Calculated properties

formula	space group	method	result
Sn2ICl3	C2/m	r2SCAN+rVV10	electron mass (along b) 0.38 m_e; electron mass (at 22° from [101]) 0.52 m_e; electron mass (at 4° from [10−1]) 1.6 m_e
Ca(HF2)F	Cmce	r2SCAN shifted to the HSE06 gap	onset of direct absorption at 1 per μm 9.95 eV; calculated onset above band gap 0.06 eV; onset of direct absorption at 10 per μm 10.79 eV; direct absorption at 589 nm 0.00 per μm; efficiency of an ideal solar cell 0.5 μm thick by direct absorption 0.0 %
Mo2Co3Rh3	Pm	r²SCAN	mean Bader charge (Mo) 0.86 e; mean Bader charge (Co) 0.01 e; mean Bader charge (Rh) -0.59 e
Tl2Sc2ZrSe6	C2/m	r2SCAN+rVV10	mean Bader charge (Tl) 0.62 e; mean Bader charge (Sc) 1.79 e; mean Bader charge (Zr) 2.06 e; mean Bader charge (Se) -1.15 e